[DFT (r2SCAN)] Ca2MgWN4 (Pmn21) (remark: signs depend on the cell's orientation): Pockels coefficient (r33) = 1.20 pm/V, Pockels coefficient (r13) = -0.86 pm/V, Pockels coefficient (r23) = -0.82 pm/V, Pockels coefficient (r51) = -0.61 pm/V, Pockels coefficient (r42) = -0.41 pm/V
[DFT (r2SCAN)] BeCdP4Si2 (No. 82) (remark: signs depend on the cell's orientation): Pockels coefficient (r63) = 2.21 pm/V, Pockels coefficient (r41) = 2.16 pm/V, Pockels coefficient (r51) = 0.13 pm/V, Pockels coefficient (r13) = 0.10 pm/V
[DFT (r2SCAN)] YAgMgF6 (P42nm) (remark: signs depend on the cell's orientation): Pockels coefficient (r51) = 0.70 pm/V, Pockels coefficient (r33) = -0.65 pm/V, Pockels coefficient (r13) = 0.58 pm/V
[DFT (r2SCAN)] Be3F9RbZn (No. 188) (remark: signs depend on the cell's orientation): Pockels coefficient (r22) = -0.45 pm/V
[DFT (r2SCAN)] AlPt2SbTi2 (No. 122) (remark: signs depend on the cell's orientation): Pockels coefficient (r63) = 1.42 pm/V, Pockels coefficient (r41) = 1.37 pm/V
[DFT (r2SCAN)] BiCa2O6V (No. 36) (remark: signs depend on the cell's orientation): Pockels coefficient (r13) = 2.23 pm/V, Pockels coefficient (r23) = 1.69 pm/V, Pockels coefficient (r33) = -1.24 pm/V, Pockels coefficient (r42) = 1.09 pm/V, Pockels coefficient (r51) = 0.60 pm/V
[r2SCAN and r2SCAN+rVV10] wurtz-kesterite Ag2CdS4Sn (remark: signs depend on the cell's orientation): Pockels coefficient (r51) = -0.97 pm/V, Pockels coefficient (r13) = -0.90 pm/V, Pockels coefficient (r42) = 0.82 pm/V, Pockels coefficient (r33) = -0.11 pm/V
[DFT (r2SCAN)] Ca2La2MgO12Ti3 (No. 1) (remark: signs depend on the cell's orientation): Pockels coefficient (r41) = -3.12 pm/V, Pockels coefficient (r21) = 2.92 pm/V, Pockels coefficient (r53) = 2.83 pm/V, Pockels coefficient (r33) = 2.38 pm/V, Pockels coefficient (r23) = 2.15 pm/V, Pockels coefficient (r32) = -1.88 pm/V